Computed values

formula  space group  system  functional  ratio of the best direction's lattice thermal conductivity to the worst's at 300 K by the Boltzmann equation in a learned potential  mean width of the phonons, as a share of their frequency, at 300 K by the Boltzmann equation in a learned potential [%]  share of the lattice thermal conductivity that is tunnelling between modes at 300 K by the Boltzmann equation in a learned potential [%]  share of the heat-carrying phonons' scattering that is by four-phonon collisions at 300 K by the Boltzmann equation in a learned potential [%]  free path beyond which half of the heat is carried at 300 K by the Boltzmann equation in a learned potential [nm]
Dy2NiPtO6  P2_1/c  temperature: 300  Boltzmann equation in PET-OMat, on a structure that the potential relaxed and DFT didn't  1.28  3.00  11.00  12.0  31.7
Dy2MgReO6  P21/c  temperature: 300  Boltzmann equation in PET-OMat, on a structure that the potential relaxed and DFT didn't  1.24  3.00  12.00  12.0  36.6